{"formula": "amorphous HfO2 with 6.7 OH per nm²", "case": "reaction O-H* + HfI4 → O-HfI3* + HI at a full inhibitor layer of butylphosphonic acid (bound by BuPO3H2 + OH* → PC4H10O3* + H2O; 3.3 per nm²), 1.19 nm² cell", "xc": "ωB97M-V//r2SCAN+rVV10", "remark": "not checked against measurements; one patch of a glass that a learned potential made", "reaction energy (from the separated reactants to the separated products) [eV]": -1.07}